First-principles data

HSE06 with spin–orbit coupling gives Al0.3125Ga0.6875N/In0.0625Al0.9375N on GaN(0001) an electron barrier from the first layer into the second of 0.614 eV, a calculated first layer's gap of 3.795 eV and a calculated second layer's gap of 4.718 eV.
a dielectric-dependent hybrid with spin–orbit coupling predicts that Sr0.5Pb0.5TiO3/Ba0.5Pb0.5TiO3 (substrate: Ba0.5Pb0.5TiO3(001)) (remark: this method failed a lab check: barrier for electrons) has an electron barrier from the first layer into the second of -0.182 eV.
a dielectric-dependent hybrid with spin–orbit coupling gives La0.5Bi0.5InO3/PbZrO3 (substrate: La0.5Bi0.5InO3(001)) (remark: this method failed a lab check: barrier for electrons) an electron barrier from the first layer into the second of -0.173 eV.
HSE06 with spin–orbit coupling gives GaSb/In0.1875Ga0.8125As0.25Sb0.75 (substrate: GaSb(110)) an electron barrier from the first layer into the second of -0.380 eV, a hole barrier from the first layer into the second of 0.094 eV, a calculated first layer's gap of 0.593 eV and a calculated second layer's gap of 0.308 eV.
HSE06 with spin–orbit coupling gives Cd0.3125Mg0.6875Se/Hg0.375Zn0.625Se on InP(001) an electron barrier from the first layer into the second of -0.871 eV, a hole barrier from the first layer into the second of -0.729 eV, a calculated first layer's gap of 2.694 eV and a calculated second layer's gap of 1.094 eV.
a dielectric-dependent hybrid with spin–orbit coupling gives β-Al1.25In0.25Ga0.5O3/β-Ga2O3 (substrate: β-Ga2O3(001)) an electron barrier from the first layer into the second of -0.651 eV, a calculated first layer's gap of 5.923 eV and a calculated second layer's gap of 5.041 eV.
HSE06 with spin–orbit coupling predicts that Cd0.6875Mg0.3125S/Hg0.25Mg0.75S on MgS0.5625Se0.4375(001) has an electron barrier from the first layer into the second of 0.096 eV, a hole barrier from the first layer into the second of 0.054 eV, a calculated first layer's gap of 2.708 eV and a calculated second layer's gap of 2.858 eV.
HSE06 with spin–orbit coupling predicts that GaSb/InPSb (Sb fraction 0.5) (substrate: GaSb(001)) has an electron barrier from the first layer into the second of -0.379 eV, a hole barrier from the first layer into the second of 0.273 eV, a calculated first layer's gap of 0.589 eV and a calculated second layer's gap of 0.483 eV.
a dielectric-dependent hybrid with spin–orbit coupling predicts that BiInO3/BiScO3 (substrate: BaSnO3(001)) (remark: this method failed a lab check: barrier for electrons) has an electron barrier from the first layer into the second of -0.071 eV.
HSE06 with spin–orbit coupling predicts that Ge/Si (substrate: Si0.09375Ge0.90625(001)) has an electron barrier from the first layer into the second of -0.755 eV, a hole barrier from the first layer into the second of 0.570 eV, a calculated first layer's gap of 0.712 eV and a calculated second layer's gap of 0.527 eV. Experimentally, the interface of Ge with Si has a conduction band offset of 0.16 eV (in size, average, amorphous or crystalline overlayers on (111), photoemission). Experimentally, the interface of Si with Ge has a valence band offset of 0.83 eV (Ge's edge is the higher, (100) face, pseudomorphic, strained Ge on Si substrate, X-ray photoelectron spectroscopy).
HSE06 with spin–orbit coupling predicts that ZnSe/ZnMgSe (Zn fraction 0.6875) (substrate: GaAs(001)) has an electron barrier from the first layer into the second of 0.037 eV, a hole barrier from the first layer into the second of 0.236 eV, a calculated first layer's gap of 2.318 eV and a calculated second layer's gap of 2.591 eV.
a dielectric-dependent hybrid with spin–orbit coupling gives β-(Al0.375Ga0.625)2O3/β-Al1.25In0.25Ga0.5O3 (substrate: β-Ga2O3(−201)) an electron barrier from the first layer into the second of 0.205 eV, a calculated first layer's gap of 5.731 eV and a calculated second layer's gap of 5.958 eV.
HSE06 with spin–orbit coupling predicts that Cd0.0625Mg0.9375S0.625Te0.375/Hg0.125Zn0.875Se0.75Te0.25 (substrate: InP(001)) has an electron barrier from the first layer into the second of -0.752 eV, a hole barrier from the first layer into the second of -0.423 eV, a calculated first layer's gap of 2.626 eV and a calculated second layer's gap of 1.451 eV.
HSE06 with spin–orbit coupling gives In0.5Ga0.5As/InP on AlAs0.5625Sb0.4375(001) an electron barrier from the first layer into the second of 0.293 eV, a hole barrier from the first layer into the second of 0.438 eV, a calculated first layer's gap of 0.654 eV and a calculated second layer's gap of 1.385 eV.
HSE06 with spin–orbit coupling predicts that AlGaSb (Al fraction 0.25)/GaSb (substrate: GaSb(001)) has an electron barrier from the first layer into the second of -0.178 eV, a hole barrier from the first layer into the second of -0.113 eV, a calculated first layer's gap of 0.880 eV and a calculated second layer's gap of 0.589 eV.
HSE06 with spin–orbit coupling predicts that InP/InAlAs (In fraction 0.75) (substrate: InAs0.6875P0.3125(001)) has an electron barrier from the first layer into the second of -0.141 eV, a hole barrier from the first layer into the second of -0.202 eV, a calculated first layer's gap of 1.127 eV and a calculated second layer's gap of 0.784 eV.
HSE06 with spin–orbit coupling gives GaSb/In0.875Al0.125As0.75Sb0.25 (substrate: GaSb(001)) an electron barrier from the first layer into the second of -0.684 eV, a hole barrier from the first layer into the second of 0.371 eV, a calculated first layer's gap of 0.589 eV and a calculated second layer's gap of 0.276 eV.
HSE06 with spin–orbit coupling predicts that Al0.625Ga0.375As0.9375P0.0625/AlAs (substrate: AlAs(001)) has an electron barrier from the first layer into the second of -0.160 eV, a hole barrier from the first layer into the second of 0.213 eV, a calculated first layer's gap of 1.940 eV and a calculated second layer's gap of 1.992 eV.
HSE06 with spin–orbit coupling gives GaP/AlAsP (P fraction 0.5625) (substrate: GaP(001)) an electron barrier from the first layer into the second of -0.581 eV, a hole barrier from the first layer into the second of 0.235 eV, a calculated first layer's gap of 2.218 eV and a calculated second layer's gap of 1.872 eV.
HSE06 with spin–orbit coupling gives SiGe (Ge fraction 0.15625)/SiGe (Ge fraction 0.3125) (substrate: Si(001)) an electron barrier from the first layer into the second of 0.058 eV, a hole barrier from the first layer into the second of -0.163 eV, a calculated first layer's gap of 1.001 eV and a calculated second layer's gap of 0.896 eV.
HSE06 with spin–orbit coupling gives InAs0.1875P0.125Sb0.6875/In0.875Ga0.125P0.4375Sb0.5625 (substrate: In0.375Ga0.625Sb(110)) an electron barrier from the first layer into the second of -0.050 eV, a hole barrier from the first layer into the second of 0.188 eV, a calculated first layer's gap of 0.114 eV and a calculated second layer's gap of 0.253 eV.
HSE06 with spin–orbit coupling predicts that AlP/AlGaAs (Al fraction 0.0625) (substrate: AlP(001)) has an electron barrier from the first layer into the second of 0.561 eV, a hole barrier from the first layer into the second of -1.286 eV, a calculated first layer's gap of 2.250 eV and a calculated second layer's gap of 1.524 eV.
HSE06 with spin–orbit coupling gives GaAs0.875P0.125/Al0.625Ga0.375As0.625P0.375 on AlAs0.9375P0.0625(001) an electron barrier from the first layer into the second of 0.056 eV, a hole barrier from the first layer into the second of 0.449 eV, a calculated first layer's gap of 1.396 eV and a calculated second layer's gap of 1.901 eV.
HSE06 with spin–orbit coupling predicts that InAlAs (In fraction 0.5)/In0.25Al0.1875Ga0.5625As (substrate: InP(001)) has an electron barrier from the first layer into the second of -0.244 eV, a hole barrier from the first layer into the second of -0.268 eV, a calculated first layer's gap of 1.429 eV and a calculated second layer's gap of 0.917 eV.